Simulation summary

[rev-vdW-DF2 with spin-orbit coupling] 4-layer stack of InSe in AbbA BccB CaaC AbbA stacking, stacking read from the bottom up, capitals denote anions, doped in a symmetric double-gate geometry, carrier temperature 300 K, ions clamped, steps taken as upper minus lower vacuum after extrapolating each to halfway between the outermost atomic planes (remark: the same calculation in r2SCAN+rVV10 missed its lab check): electrostatic potential step with 3×10¹³ holes per cm² = -18.8 mV, electrostatic potential step with 1×10¹³ holes per cm² = -20.9 mV, electrostatic potential step with 0.3×10¹³ holes per cm² = -22.2 mV, electrostatic potential step with no carriers = -22.8 mV, electrostatic potential step with 0.3×10¹³ electrons per cm² = -26.1 mV, electrostatic potential step with 1×10¹³ electrons per cm² = -30.5 mV
[LDA] a 3-layer stack of BN in Ab Ca Ab stacking, sites lettered from the bottom, anions in capitals, doped by two symmetric gates, carriers at 300 K, atoms held fixed, steps are vacuum above minus below, each extrapolated to the plane midway between the outermost atoms (remark: the same calculation in r2SCAN+rVV10 missed its lab check): electrostatic potential step with 3×10¹³ holes per cm² = 0.0 mV, electrostatic potential step with 1×10¹³ holes per cm² = 0.0 mV, electrostatic potential step with 0.3×10¹³ holes per cm² = 0.0 mV, electrostatic potential step with no carriers = 0.0 mV
[rev-vdW-DF2] a parallel bilayer of MoS2 in AbA BcB stacking, sites lettered from the bottom, anions in capitals, doped by two symmetric gates, carriers at 300 K, atoms held fixed, steps are vacuum above minus below, each extrapolated to the plane midway between the outermost atoms (remark: the same calculation in r2SCAN+rVV10 missed its lab check): electrostatic potential step with 3×10¹³ holes per cm² = -47.2 mV, electrostatic potential step with 1×10¹³ holes per cm² = -57.1 mV, electrostatic potential step with 0.3×10¹³ holes per cm² = -61.0 mV, electrostatic potential step with no carriers = -62.9 mV, electrostatic potential step with 0.3×10¹³ electrons per cm² = -55.6 mV, electrostatic potential step with 1×10¹³ electrons per cm² = -42.9 mV
[rev-vdW-DF2] a 3-layer stack of WS2 in AbA BcB AbA stacking, sites lettered from the bottom, anions in capitals, doped by two symmetric gates, carriers at 300 K, atoms held fixed, steps are vacuum above minus below, each extrapolated to the plane midway between the outermost atoms (remark: the same calculation in r2SCAN+rVV10 missed its lab check): electrostatic potential step with 3×10¹³ holes per cm² = 0.0 mV, electrostatic potential step with 1×10¹³ holes per cm² = 0.0 mV, electrostatic potential step with 0.3×10¹³ holes per cm² = 0.0 mV, electrostatic potential step with no carriers = 0.0 mV, electrostatic potential step with 0.3×10¹³ electrons per cm² = 0.0 mV, electrostatic potential step with 1×10¹³ electrons per cm² = 0.0 mV